DFT results

1. Hf2ON2 (space group C2/c): evGW0 computed E_gap 3.49 eV
2. Ni2InBi3 (space group Cmcm): r²SCAN+rVV10 computed E_gap 0.00 eV
3. RhSCl (space group P6_3mc): hybrid DFT (HSE06) computed E_gap 2.61 eV
4. MoSbO4 (space group P-42_1m): hybrid DFT (HSE06) computed E_gap 1.69 eV